Simulation summary

[r²SCAN] Mg2Cu3Ga (space group R-3m): theoretical density = 5.89 g/cm³, E_compound − E_competing phases = 12 meV atom⁻¹, cohesive energy Ec = 3.22 eV/atom, density of states at the Fermi level = 0.25 per eV per atom
[VASP (PBEsol with hybrid band edges)] SnS, doped with 10^19.8 cm⁻³ Na, grown at 495 °C with anion share 1: log10 of the hole concentration in cm⁻³ = 19.81, log10 of the compensating charge density in e/cm³ = 14.13, base-10 logarithm of the equilibrium solubility in cm⁻³ = 20.22, dopant supersaturation = -0.159 eV